Relaxed structures from a DFT study of one Pb atom on free-standing monolayer h-BN with a four-atom hole (one N and its three neighbours) whose 6 rim atoms each carry one H

They can include metastable forms and reference structures, such as a clean host or a free molecule. Learned potentials proposed many of the starting structures, and made any amorphous part.

A slab (B33H6N35Pb), relaxed in r2SCAN+rVV10:
75
Lattice="14.9964 0 0 -7.4982 12.9873 0 0 0 14" pbc="T T F"
H 1.264 1.318 5.258
N 1.262 2.3 5.479
B 0.031 2.945 5.803
B 2.524 2.916 5.808
H 13.77 1.233 5.932
N 3.751 2.167 6.009
N 0.013 4.369 5.964
N 2.521 4.352 5.959
B 1.272 5.077 5.986
N -1.195 2.229 6.098
B 5.009 2.888 6.109
B -1.238 5.063 6.143
B 3.769 5.059 6.114
N 1.265 6.508 6.092
N 5.02 0.001 6.161
N 7.515 0.001 6.199
B 3.77 0.728 6.208
B 6.266 0.723 6.163
N 6.263 2.168 6.182
N 5.016 4.333 6.155
N -1.239 6.499 6.193
N 3.764 6.497 6.217
B 0.011 7.221 6.152
B 2.514 7.218 6.188
N 0.009 8.659 6.187
B -1.239 9.379 6.226
B 1.258 9.378 6.233
N -1.232 10.821 6.206
B -2.477 11.544 6.239
B 0.014 11.544 6.209
B 8.761 0.718 6.31
N 8.769 2.162 6.345
B 7.515 2.885 6.283
B 12.515 2.888 6.304
N -2.482 4.329 6.264
N 7.514 4.328 6.337
B 6.263 5.051 6.305
B -2.488 7.214 6.296
N -2.486 8.653 6.293
N 2.505 8.653 6.274
N -3.711 10.81 6.343
N 1.257 10.819 6.256
B 10.025 2.876 6.412
N 10.018 4.322 6.396
B 8.763 5.048 6.406
B 11.263 5.049 6.361
N -3.735 6.49 6.381
N 6.26 6.491 6.431
B 5.007 7.209 6.392
B -3.733 9.372 6.378
H 7.968 11.311 6.419
B 2.495 11.534 6.421
N 2.501 12.979 6.439
N 11.286 2.146 6.495
N 8.759 6.493 6.482
B 7.505 7.219 6.549
B 10.012 7.212 6.47
N -4.984 8.652 6.505
B 3.742 9.36 6.473
N -6.168 10.8 6.522
B -4.948 11.532 6.454
N -4.913 12.959 6.474
N 4.992 8.639 6.556
B 8.759 9.375 6.599
N 3.72 10.794 6.585
B 11.233 0.701 6.689
N 7.497 8.661 6.725
H 1.763 0.461 6.792
B 6.216 9.34 6.877
B 4.901 11.479 7.035
N 4.858 12.908 7.125
N 6.074 10.703 7.318
H 13.128 0.382 7.591
H 6.845 11.155 7.783
Pb -0.286 2.222 8.742

A slab (B33H6N35Pb), relaxed in r2SCAN+rVV10:
75
Lattice="14.9964 0 0 -7.4982 12.9873 0 0 0 14" pbc="T T F"
H 1.223 1.457 4.966
H 13.683 1.288 5.525
N 1.226 2.34 5.451
N -1.291 2.269 5.754
B -0.037 2.963 5.751
B 2.482 2.924 5.855
N 3.716 2.161 6.013
N 2.481 4.342 6.122
N -0.025 4.357 6.108
B 3.742 0.73 6.22
B 4.973 2.882 6.178
B 12.474 2.887 6.168
B 1.228 5.063 6.186
H 7.917 11.264 6.151
H 1.65 0.455 6.33
B 6.233 0.717 6.299
N 6.224 2.159 6.275
N 4.977 4.324 6.263
N 12.475 4.327 6.302
B 3.728 5.05 6.276
B -1.275 5.055 6.273
N 1.227 6.494 6.346
N -6.212 10.77 6.274
N -2.518 12.984 6.287
B 8.729 0.712 6.431
N 11.251 2.143 6.42
N 8.732 2.155 6.415
B 7.479 2.878 6.363
B 9.991 2.869 6.42
N 7.476 4.32 6.403
N 9.979 4.316 6.421
B 6.226 5.043 6.399
B 11.228 5.04 6.421
N -1.273 6.49 6.394
N 3.725 6.485 6.416
B -0.024 7.211 6.398
B 2.475 7.208 6.429
N -0.025 8.652 6.449
B -1.273 9.372 6.447
N -3.752 10.801 6.409
N -1.27 10.816 6.418
B -4.999 11.5 6.359
B -2.514 11.537 6.38
B -0.022 11.538 6.423
N -4.973 12.946 6.41
N -0.021 12.981 6.371
B 8.727 5.04 6.454
N 6.224 6.482 6.528
N 8.722 6.484 6.525
N 11.226 6.481 6.489
B -2.522 7.204 6.458
B 4.971 7.203 6.536
B 9.976 7.2 6.531
N -2.519 8.645 6.465
N 2.469 8.645 6.521
N 9.977 8.641 6.527
B -3.767 9.359 6.465
B 1.223 9.371 6.489
B 8.722 9.358 6.513
N 1.221 10.814 6.491
N 2.473 12.977 6.549
B 7.471 7.21 6.593
B 2.466 11.533 6.59
B 11.222 0.71 6.669
N 4.962 8.637 6.683
N 7.467 8.658 6.705
B 3.712 9.361 6.653
N 3.697 10.8 6.728
B 6.201 9.351 6.896
B 4.913 11.507 7.044
N 4.884 12.941 7.053
H 13.218 0.453 7.319
N 6.101 10.737 7.271
H 6.905 11.199 7.67
Pb 2.031 0.255 9.033

A slab (B33H6N35Pb), relaxed in r2SCAN+rVV10:
75
Lattice="14.9964 0 0 -7.4982 12.9873 0 0 0 14" pbc="T T F"
Pb 2.981 0.325 4.69
H 8.053 11.208 6.751
H 1.71 0.486 7.238
N -6.15 10.76 7.181
N -4.915 12.971 7.326
B -4.956 11.515 7.381
B 8.74 9.366 7.542
N 7.472 8.676 7.708
N -3.75 10.82 7.721
B 3.742 0.742 7.79
B 7.467 7.229 7.838
N 9.978 8.657 7.76
B -3.767 9.377 7.798
N 4.974 0.009 7.918
H 13.256 0.466 7.851
N 6.216 6.503 7.911
N 8.715 6.503 7.913
B 4.961 7.219 7.906
B 9.967 7.221 7.907
N -2.527 8.665 7.94
N 4.959 8.659 7.888
B 6.212 9.381 7.865
B -2.517 11.551 7.872
B 6.218 0.732 8.047
N 4.96 4.334 8.048
N 7.463 4.34 8.048
B 3.711 5.058 8.041
B 6.213 5.059 7.999
B 8.713 5.062 8.042
N 3.712 6.498 7.966
N 11.213 6.506 8.03
B -2.533 7.226 8.026
B 2.463 7.221 8.003
N -0.034 8.668 8.025
N 2.459 8.661 7.999
B -1.28 9.388 7.982
B 1.214 9.389 8.03
B 3.707 9.379 7.979
N -1.279 10.832 7.985
N 3.687 10.817 8.043
N 6.148 10.799 8.034
B 4.929 11.535 8.04
N 4.904 12.96 8.048
N 7.462 0.011 8.115
N 3.692 2.158 8.08
N 6.209 2.174 8.064
B 4.954 2.889 8.064
B 7.463 2.897 8.098
N -1.285 6.512 8.111
N 1.215 6.507 8.071
B -0.034 7.228 8.067
N 1.208 10.831 8.07
B -0.035 11.555 8.063
B 2.453 11.554 8.101
N 9.955 0.011 8.198
B 8.71 0.734 8.179
B 11.207 0.737 8.219
N 8.715 2.178 8.178
B 9.969 2.899 8.245
N 2.464 4.343 8.161
N 9.962 4.343 8.168
B 1.216 5.072 8.187
B 11.21 5.069 8.162
H 7.006 11.292 8.205
B 2.465 2.906 8.303
N -0.034 4.373 8.339
N 12.457 4.362 8.311
B -1.288 5.081 8.26
N 11.223 2.18 8.378
B 12.453 2.937 8.548
N 1.229 2.282 8.697
B -0.03 2.975 8.68
N -1.289 2.342 8.933
H 1.249 1.321 9
H 13.694 1.409 9.31
